Simulation summary

formula & space group & case & theory & ionization energy [eV] \\
\hline
ScSiSe3 & R-3 & 2D form, 1 layer & HSE06+D3(BJ) & 6.78 \\
(100) Cs2UO4 surface & I4/mmm & 10.9 Å film & r2SCAN+D3(BJ)-ATM & 3.45 \\